First-principles data

We ran ensemble Monte Carlo (on r2SCAN's valleys corrected by HSE06, with an input set by hand) on Y2ScN3 (P-3m1) (bands: hse06, direction: fastest, kelvin: 300, field: 300, length: 50, mass: 0.38) (remark: with an input chosen by hand, with imaginary phonons left out) and found that its drift velocity of electrons in an electric field of 300 kV/cm is 1.79 10⁷ cm/s, its electron ⟨E⟩ at 300 kV/cm is 0.221 eV, its electron ⟨v⟩ over the first 50 nm travelled at F = 300 kV/cm is 1.70 10⁷ cm/s and its Monte Carlo electron mobility along the field is 320 cm²/(V s).
When a skutterudite Sn3Ir2Te3(10-11) slab (R-3) is calculated with r2SCAN meta-GGA, the valence band maximum below the vacuum level is 4.96 eV.
When Mg2InN (P6_3/mmc) is calculated with r2SCAN meta-GGA, the phonon contribution to the resistivity at T = 300 K along the best-conducting axis is 29.75 μΩ·cm.
We ran r2SCAN+rVV10 on the (01-18) surface of Sb2TeSe2 (R3m) and found that its specific surface energy is 0.33 J/m².